Simulation summary

YZrN2 (R-3m)
functional: MACE-MPA-0 (machine-learned potential)
enthalpy of formation: -1.77 eV/atom

tetragonal Mo2NbTa3 (P4/mmm)
functional: DFT (PBEsol)
enthalpy of formation: -0.13 eV/atom

tetragonal Cd4MgS5 (I-4)
functional: r²SCAN+D4
remark: doubtful: it includes the strain energy of another functional's geometry
enthalpy of formation: -1.00 eV/atom

SnSiGe2 (Pmm2)
functional: LAK
enthalpy of formation: 0.11 eV/atom

tetragonal InLa2OSc (P4/mmm)
functional: HSE06 hybrid DFT
enthalpy of formation: -1.48 eV/atom

trigonal GeMgSe2 (P-3m1)
functional: optB88-vdW
enthalpy of formation: -0.80 eV/atom

cubic IrPtScZn (F-43m)
functional: DFT-LDA
enthalpy of formation: -0.78 eV/atom

SrCu2Sn2 (C2/m)
functional: SG4
enthalpy of formation: -0.40 eV/atom

orthorhombic Ga3N4Y (Pmm2)
functional: DFT (PBEsol)
enthalpy of formation: -0.71 eV/atom

orthorhombic Ag4AlGaPd4 (Cmmm)
functional: r²SCAN-L
enthalpy of formation: -0.40 eV/atom

Pt5Cu (P4/mmm)
functional: r²SCAN+SOC
enthalpy of formation: -0.05 eV/atom

hexagonal GeTiZr (P-62m)
functional: TPSS
enthalpy of formation: -0.83 eV/atom